First-principles data

Li2MnGeO4 (Pmn2_1, No. 31) by r²SCAN+U shifted to the HSE06 gap => static index of refraction (electronic only) 1.74, high-frequency dielectric constant 3.03, n at 589 nm 1.77, Δn(λ → ∞) 0.015, birefringence at a wavelength of 589 nm 0.017, ν_d 40
K2PtSeS (Imm2, No. 44) by r²SCAN+rVV10 shifted to the HSE06 gap => static index of refraction (electronic only) 2.32, high-frequency dielectric constant 5.40, n at 589 nm 2.49, Δn(λ → ∞) 0.638, birefringence at a wavelength of 589 nm 0.819, energy at which direct absorption first reaches 1 per micrometre 3.01 eV
K2ScGaBr6 (R-3, No. 148) by r²SCAN+rVV10 shifted to the HSE06 gap => static index of refraction (electronic only) 1.92, high-frequency dielectric constant 3.69, n at 589 nm 2.01, Δn(λ → ∞) 0.036, birefringence at a wavelength of 589 nm 0.041, ν_d 14
Ge3TeSe2 (P21/m) by r²SCAN+rVV10 shifted to the HSE06 gap => static index of refraction (electronic only) 4.04, high-frequency dielectric constant 16.3, n at 589 nm 4.86, Δn(λ → ∞) 0.233, birefringence at a wavelength of 589 nm 0.453, energy at which direct absorption first reaches 1 per micrometre 1.27 eV
CsAlPo2 (C2/c, No. 15) by r²SCAN+rVV10 shifted to the HSE06 gap => static index of refraction (electronic only) 2.47, high-frequency dielectric constant 6.08, n at 589 nm 2.73, Δn(λ → ∞) 0.154, birefringence at a wavelength of 589 nm 0.181, energy at which direct absorption first reaches 1 per micrometre 2.57 eV
B6O (boron suboxide) (Cmcm, No. 63) by r²SCAN shifted to the HSE06 gap => static index of refraction (electronic only) 2.37, high-frequency dielectric constant 5.62, n at 589 nm 2.43, Δn(λ → ∞) 0.087, birefringence at a wavelength of 589 nm 0.103, ν_d 32
Li3TlRh2O6 (C2/m, No. 12) by r²SCAN shifted to the HSE06 gap => static index of refraction (electronic only) 2.38, high-frequency dielectric constant 5.68, n at 589 nm 2.52, Δn(λ → ∞) 0.364, birefringence at a wavelength of 589 nm 0.460, ν_d 12
Na2SiO2(OH)2·4H2O (P-1, No. 2) by r²SCAN+rVV10 shifted to the HSE06 gap => static index of refraction (electronic only) 1.46, high-frequency dielectric constant 2.12, n at 589 nm 1.47, Δn(λ → ∞) 0.008, birefringence at a wavelength of 589 nm 0.008, ν_d 76; vs observed: refractive index 1.456 (triclinic, at 589 nm, single listed value)